Computed values

Compound; Space group; Case; Theory; Result; observed
In₆WO₁₂; R-3; +2.4% biaxial strain parallel to (10-10); MS1; calculated E_g^dir 2.426 eV; -
Cu₃N; Pm-3m; -; GW (G0W0 from r2SCAN); calculated E_g^dir 0.739 eV; Cu3N (Pm-3m): smallest direct gap 1.79 eV (direct Tauc gap, N-rich film sputtered in pure N2 at 3.5 Pa, surface oxidised, transmission)
ordered H₃In₀.₅Ga₀.₅NF₃; Cm; -1% biaxial strain parallel to (001); DFT-PBEsol; calculated E_g^dir 4.822 eV; -
Cd₆TiO₈; Fm-3m; P = 2 GPa; DFT-HSE06; "calculated E_g^dir 1.682 eV; directionally averaged hole effective mass (harmonic mean) 0.834 m_e"; -
C₄H₃BrN₂; P2₁/c; P = 4 GPa; HSE06+D3(BJ); calculated E_g^dir 4.224 eV; -
GePbMg₂O₄; Pmm2; -; DFT-HSE06; calculated E_g^dir 0.709 eV; -
PbH₃BrClF; Pnma; -; r2SCAN+D3(BJ); calculated E_g^dir 2.975 eV; -
Ca4Mg2As2BiSb; Cm; -0.5% uniaxial strain along [001]; PBE0; calculated E_g^dir 2.330 eV; -